At the PET-OMat-S (machine-learned potential) level, ScRhZn2 (space group No. 139) shows a formation energy of -0.57 eV/atom.
At the r²SCAN level, YVB4 (space group P6/mmm) shows a lattice constant a of 3.086 Å, a lattice constant c of 7.024 Å, a density of 5.249 g/cm³ and a mean distance to the nearest neighbour of 2.024 Å.
According to r²SCAN, Ba2Ag5LaSe5S (space group No. 8) (-1% isotropic strain within the (010) plane) has a volume of 25.9 Å³/atom.
According to PBEsol, Ru2Co (space group No. 15) has a density of states within about 0.2 eV of the Fermi level of 1.075 states/eV per atom, a spin polarisation near the Fermi level of -7.80 %, a largest spin moment on one atom of 0.313 μB and a resistivity times mean free path, ρλ (mean over directions) of 7.447 10⁻¹⁶ Ω m².
According to LDA, Mo2TiS3Se3 (space group No. 146) (lattice parameters set to Zr2TiS3Se3 values) has a largest spin moment on one atom of 0.000 μB.
According to r2SCAN+D3(BJ)-ATM, yttrium pentaphosphide (YP5) (space group No. 11) (uniaxial [010] strain of -0.8%) has a theoretical smallest direct gap of 0.975 eV.
According to PET-MAD-S 1.6 (machine-learned potential), BaCa2I6 (space group No. 162) has a formation energy of -2.07 eV/atom.
According to r²SCAN, ScAgAu (space group I4mm) has a volume of 18.4 Å³/atom.
According to PBEsol, Fr2NaGaCl5F (space group No. 107) has a volume of 26.1 Å³/atom.
According to r2SCAN+D3(BJ)-ATM, PdCu2 (space group No. 12) (uniaxial [100] strain of +1.2%) has a density of states within about 0.2 eV of the Fermi level of 0.319 states/eV per atom, an energy relative to the unstrained cell of 0.442 meV/atom and a uniaxial stress, positive in tension of 1.034 GPa.
At the HSE06 level, Sb3AlNAs3 (space group Cm) (remark: doubtful: it relaxed to a cell whose proportions differ from the given one's by over 8%) shows a volume of 25.8 Å³/atom.
According to HSE06, Zn4SSeTe2 (space group P3m1) has a theoretical band gap of 1.35 eV.
At the r2SCAN+D3(BJ) level, Hg3Sb2Br2 (space group No. 2) (remark: doubtful: the gap is so narrow that the bands may be inverted) shows an electron effective mass of 0.14 m_e.
According to PET-MAD-S 1.6 (machine-learned potential), TiMo5AlAg (space group No. 25) has a formation energy of 0.02 eV/atom.
According to MS1, MnZnO2 (space group No. 115) has a volume of 12.7 Å³/atom.
At the HSE06 level, base-centered orthorhombic (BCO) NiTi (remark: without LO-TO splitting) shows a highest zone-center phonon of 259 cm-1.